| Formula | Space group | System | Method | Remark | Result |
|---|---|---|---|---|---|
| the reaction MoOCl3* → MoCl3* + O* on Mo(110) precovered with 10.7 CO per nm² | - | 1.12 nm² cell | harmonic transition-state theory on rev-vdW-DF2 | this method missed its lab check on clean surfaces' barriers; an adsorbed state may be short-lived; it may split as it lands; the saddle has no imaginary mode on a rigid slab; an earlier saddle may be higher; may be too fast, as any rise to the separated fragments isn't counted | log₁₀ of the forward rate constant k<sub>f</sub> (s⁻¹) at 200 °C 12.2; log₁₀ of the forward rate constant k<sub>f</sub> (s⁻¹) at 300 °C 12.2; log₁₀ of the forward rate constant k<sub>f</sub> (s⁻¹) at 400 °C 12.2 |
| SiH2CH3 adsorbed on Co/Si-terminated CoSi(100) precovered with 1.9 (Cp) per nm² | - | 1.56 nm² cell | optB88-vdW//rev-vdW-DF2 | the same calculation in rev-vdW-DF2 missed its lab check on clean surfaces | formation energy referenced to gas-phase CH<sub>4</sub>, SiH<sub>4</sub> and H<sub>2</sub> -0.95 eV |
| BAs | F-43m | As-site Ge in the core of the 90° As-core Shockley partial, Burgers vector 1/6⟨112⟩, line along ⟨110⟩, glide plane (111), core structure: glide set, with the double-period reconstruction, one defect per 13.5 Å of line | HSE06 on r²SCAN geometries | the same calculation in r2SCAN missed its lab check in Si; the clean core has a lower form, which was corrected for; includes the potential of a charged line, which depends on the cell | segregation energy to the dislocation with E<sub>F</sub> at VBM + 0.13 eV, sign chosen so that positive means attraction 1.22 eV; segregation energy to the dislocation with E<sub>F</sub> at VBM + 0.89 eV, sign chosen so that positive means attraction 1.22 eV |
| amorphous Ga<sub>2</sub>O<sub>3</sub> | - | Ga atom (bonded to 4 O; 2.97 Å from the defect) at an O vacancy holding one H (charge +1; as H on metal; the missing O was bonded to 3 Ga; nearest metals Ga at 1.6 Å, Ga at 2.8 Å, Ga at 3.0 Å, Ga at 3.1 Å and Ga at 3.3 Å) | LAK on r²SCAN geometries | such values missed their lab check; a learned potential made the glass; the sign means little, as η is near 1 | C_Q(⁷¹Ga) 16.6 MHz |